r2SCAN run on Rh6AlHf2Sc3 (Immm, no. 71) finished: mean atomic volume = 16 Å³ per atom
BEEF-vdW run on Pb3STe2 (P-3m1, no. 164) finished: mean atomic volume = 33 Å³ per atom
MACE-MPA-0 (machine-learned potential) run on SnZnPb2Te4 (R-3m, no. 166) finished: mean atomic volume = 32 Å³ per atom
LDA run on GaCu2Rh (P4/mmm, no. 123) finished: mean atomic volume = 12 Å³ per atom
EAM (force field) run on Ag10PtAu (Fmmm), +1.5% biaxial strain in the (100) plane finished: mean atomic volume = 17 Å³ per atom
HSE06 run on CuBa2O4 (I4/mmm, no. 139) finished: mean atomic volume = 15 Å³ per atom
PET-MAD-S 1.6+D3(BJ) (machine-learned potential) run on weberite-type TaLa3O7, -3% axial strain in the [010] direction finished: mean atomic volume = 14 Å³ per atom
r2SCAN+SOC run on CaZrGeO5 (C2/c), -0.8% biaxial strain in the (001) plane finished: mean atomic volume = 13 Å³ per atom
r2SCAN run on Mg2Cd3SeTe4 (I-4m2, no. 119) finished: mean atomic volume = 33 Å³ per atom
optPBE-vdW run on Ni2Ir2W3Mo (Fmm2, no. 42) finished: mean atomic volume = 14 Å³ per atom
PET-OMAD-S (machine-learned potential) run on LaAgMgCa (Imm2, no. 44) finished: mean atomic volume = 28 Å³ per atom
r2SCAN run on Cu3RhHf2 (P4mm, no. 99), external pressure of 16 GPa finished: mean atomic volume = 14 Å³ per atom